[r2SCAN+rVV10] Gd,Ce-codoped polar orthorhombic (Pca2_1) Hf0.5Zr0.5O2 with Gd on 6.25% and Ce on 3.12% of the cation sites and compensating vacancies on 1.56% of the O sites, stress-free, one quasi-random Zr15Hf14Gd2CeO63 cell, uniform polarization reversal with oxygen crossing the cation planes, through Pbcm (remark: not checked against measurements): energy barrier to polarisation reversal, ΔEb = 140.0 meV per formula unit, relative energy of the reversed state (initial state = 0, dopants not redistributed) = 19.4 meV per formula unit, spontaneous polarisation along c, taken as half the switched charge = 67.7 μC/cm2
[DFT (PBEsol)] wurtzite AlN with Dy on 8.33% of the cation sites, stress-free, one quasi-random Al44Dy4N48 cell, lowest unconstrained path found for polarization reversal in 48 formula units (remark: not checked against measurements): energy barrier to polarisation reversal, ΔEb = 71.8 meV per formula unit
[r2SCAN+rVV10] orthorhombic Pca2₁ Hf0.25Zr0.75O2, stress-free, one quasi-random Zr24Hf8O64 cell, uniform polarization reversal with oxygen crossing the cation planes, through Pbcm (remark: not checked against measurements): energy barrier to polarisation reversal, ΔEb = 138.6 meV per formula unit, spontaneous polarisation along c, taken as half the switched charge = 66.9 μC/cm2
[r2SCAN meta-GGA] wurtzite-structure GaN with 16.7% of its cation sites occupied by Y, (0001) film at -1% biaxial strain, one quasi-random Ga40Y8N48 cell, uniform polarization reversal through the layered hexagonal structure (remark: not checked against measurements): energy barrier to polarisation reversal, ΔEb = 478.3 meV per formula unit, relative energy of the reversed state (initial state = 0, dopants not redistributed) = 3.7 meV per formula unit
[r2SCAN+rVV10] polar orthorhombic (Pca21) ZrO2 with Cr on 12.5% of the cation sites and compensating vacancies on 3.12% of the O sites, stress-free, one quasi-random Zr28Cr4O62 cell, lowest unconstrained path found for polarization reversal in 32 formula units (remark: not checked against measurements; the saddle is unconfirmed): energy barrier to polarisation reversal, ΔEb = 43.9 meV per formula unit
[r2SCAN+rVV10] Hf0.5Zr0.5O2 (polar orthorhombic, No. 29) doped with Lu and Ta on 6.25% and 6.25% of the cation sites respectively, stress-free, one quasi-random Hf14Zr14Lu2Ta2O64 cell, uniform polarization reversal with oxygen crossing the cation planes, through Pbcm (remark: not checked against measurements): energy barrier to polarisation reversal, ΔEb = 146.3 meV per formula unit, relative energy of the reversed state (initial state = 0, dopants not redistributed) = 0.1 meV per formula unit, spontaneous polarisation along c, taken as half the switched charge = 67.3 μC/cm2
[DFT-LDA] wurtzite Ga0.75Sc0.25N with La on 16.7% of the cation sites, stress-free, one quasi-random Ga28Sc12La8N48 cell, uniform polarization reversal through the layered hexagonal structure (remark: not checked against measurements): energy barrier to polarisation reversal, ΔEb = 194.7 meV per formula unit, relative energy of the reversed state (initial state = 0, dopants not redistributed) = -8.8 meV per formula unit, spontaneous polarisation along c, taken as half the switched charge = 106.1 μC/cm2
[HSE06 on r2SCAN+rVV10 geometries] wurtzite-structure AlN with 16.7% of its cation sites occupied by B, (0001) film at +3% biaxial strain, one quasi-random Al40B8N48 cell, uniform polarization reversal through the layered hexagonal structure (remark: not checked against measurements): energy barrier to polarisation reversal, ΔEb = 258.0 meV per formula unit
[r2SCAN+rVV10] Zn/O co-substituted wurtzite GaN (4.17% of cation sites Zn, 4.17% of anion sites O), stress-free, one quasi-random Ga46Zn2N46O2 cell, uniform polarization reversal through the layered hexagonal structure (remark: not checked against measurements): energy barrier to polarisation reversal, ΔEb = 462.5 meV per formula unit, relative energy of the reversed state (initial state = 0, dopants not redistributed) = -0.1 meV per formula unit
[r2SCAN meta-GGA] polar orthorhombic Hf0.5Zr0.5O2 with Ti substituting for 6.25% of the cations, (001) film at -1% biaxial strain, one quasi-random Hf15Zr15Ti2O64 cell, uniform polarization reversal through the tetragonal structure (remark: not checked against measurements): energy barrier to polarisation reversal, ΔEb = 77.9 meV per formula unit, relative energy of the reversed state (initial state = 0, dopants not redistributed) = 2.6 meV per formula unit, spontaneous polarisation along c, taken as half the switched charge = 55.3 μC/cm2
[HSE06 on r2SCAN+rVV10 geometries] GaN (wurtzite), Zn content 4.17% and Si content 4.17% of cation sites, stress-free, one quasi-random Ga44Zn2Si2N48 cell, uniform polarization reversal through the layered hexagonal structure (remark: not checked against measurements): energy barrier to polarisation reversal, ΔEb = 486.6 meV per formula unit
[r2SCAN meta-GGA] polar Pca2₁ Hf0.5Zr0.5O2 containing Yb on 6.25% of cation sites together with compensating O-site vacancies on 1.56% of O sites, stress-free, one quasi-random Hf15Zr15Yb2O63 cell, uniform polarization reversal with oxygen crossing the cation planes, through Pbcm (remark: not checked against measurements): energy barrier to polarisation reversal, ΔEb = 161.4 meV per formula unit, relative energy of the reversed state (initial state = 0, dopants not redistributed) = 3.3 meV per formula unit, spontaneous polarisation along c, taken as half the switched charge = 67.6 μC/cm2
[HSE06 on r2SCAN+rVV10 geometries] HfO2 (polar orthorhombic, No. 29) doped with Ca and Mo on 6.25% and 6.25% of the cation sites respectively, stress-free, one quasi-random Hf28Ca2Mo2O64 cell, uniform polarization reversal through the tetragonal structure (remark: not checked against measurements): energy barrier to polarisation reversal, ΔEb = 27.0 meV per formula unit
[DFT (PBEsol)] wurtzite GaN with Er on 4.17% of the cation sites, stress-free, one quasi-random Ga46Er2N48 cell, uniform polarization reversal through the layered hexagonal structure (remark: not checked against measurements): energy barrier to polarisation reversal, ΔEb = 432.2 meV per formula unit, relative energy of the reversed state (initial state = 0, dopants not redistributed) = 0.0 meV per formula unit, spontaneous polarisation along c, taken as half the switched charge = 131.1 μC/cm2
[r2SCAN+rVV10] polar Pca2₁ ZrO2 containing Be on 3.12% of cation sites together with compensating O-site vacancies on 1.56% of O sites, stress-free, one quasi-random Zr31BeO63 cell, uniform polarization reversal with the polar and spacer layers swapping roles (remark: not checked against measurements): energy barrier to polarisation reversal, ΔEb = 25.4 meV per formula unit, relative energy of the reversed state (initial state = 0, dopants not redistributed) = -5.1 meV per formula unit, spontaneous polarisation along c, taken as half the switched charge = 46.7 μC/cm2
[DFT-LDA] polar Pca2₁ HfO2 containing Al on 6.25% of cation sites together with compensating O-site vacancies on 1.56% of O sites, (001) film at +2% biaxial strain, one quasi-random Hf30Al2O63 cell, uniform polarization reversal through the tetragonal structure (remark: not checked against measurements; the tetragonal structure is no minimum here, so the path may pass by others): energy barrier to polarisation reversal, ΔEb = 40.4 meV per formula unit, relative energy of the reversed state (initial state = 0, dopants not redistributed) = 33.0 meV per formula unit, spontaneous polarisation along c, taken as half the switched charge = 41.4 μC/cm2
[HSE06 on r2SCAN+rVV10 geometries] wurtzite-type GaN, (0001) film at -2% biaxial strain, uniform polarization reversal through the layered hexagonal structure (remark: not checked against measurements): energy barrier to polarisation reversal, ΔEb = 693.9 meV per formula unit
[r2SCAN+rVV10] wurtzite Al0.75Sc0.25N with Ga on 25% of the cation sites, stress-free, one quasi-random Al24Sc12Ga12N48 cell, lowest unconstrained path found for polarization reversal in 48 formula units (remark: not checked against measurements): energy barrier to polarisation reversal, ΔEb = 83.0 meV per formula unit
[DFT-LDA] GaN (wurtzite), Zn content 4.17% and Hf content 4.17% of cation sites, stress-free, one quasi-random Ga44Zn2Hf2N48 cell, uniform polarization reversal through the layered hexagonal structure (remark: not checked against measurements): energy barrier to polarisation reversal, ΔEb = 424.6 meV per formula unit, relative energy of the reversed state (initial state = 0, dopants not redistributed) = 1.1 meV per formula unit, spontaneous polarisation along c, taken as half the switched charge = 134.2 μC/cm2
[r2SCAN meta-GGA] polar Pca2₁ ZrO2 containing Sc on 6.25% of cation sites together with compensating O-site vacancies on 1.56% of O sites, (001) film at +1% biaxial strain, one quasi-random Zr30Sc2O63 cell, lowest unconstrained path found for polarization reversal in 32 formula units (remark: not checked against measurements; the path passes a structure below both polar states): energy barrier to polarisation reversal, ΔEb = 20.0 meV per formula unit
[r2SCAN+rVV10] polar orthorhombic (Pca21) HfO2 with La on 6.25% of the cation sites and Ta on 6.25% of the cation sites, stress-free, one quasi-random Hf28La2Ta2O64 cell, uniform polarization reversal with the polar and spacer layers swapping roles (remark: not checked against measurements; another path to the same state is lower): energy barrier to polarisation reversal, ΔEb = 68.0 meV per formula unit
[r2SCAN+rVV10] wurtzite-structure Al0.67Sc0.33N with 4.17% of its cation sites occupied by B, stress-free, one quasi-random Al30Sc16B2N48 cell, uniform polarization reversal through the layered hexagonal structure (remark: not checked against measurements): energy barrier to polarisation reversal, ΔEb = 113.1 meV per formula unit, relative energy of the reversed state (initial state = 0, dopants not redistributed) = 1.6 meV per formula unit
[HSE06 on r2SCAN+rVV10 geometries] polar orthorhombic (Pca21) HfO2 with Y on 3.12% of the cation sites, Gd on 3.12% of the cation sites and compensating vacancies on 1.56% of the O sites, stress-free, one quasi-random Hf30YGdO63 cell, uniform polarization reversal through the tetragonal structure (remark: not checked against measurements; the tetragonal structure is distorted): energy barrier to polarisation reversal, ΔEb = 63.6 meV per formula unit
[DFT (PBEsol)] wurtzite-structure Al0.67Sc0.33N with 8.33% of its cation sites occupied by La, (0001) film at +2% biaxial strain, one quasi-random Al28Sc16La4N48 cell, lowest unconstrained path found for polarization reversal in 48 formula units (remark: not checked against measurements): energy barrier to polarisation reversal, ΔEb = 43.4 meV per formula unit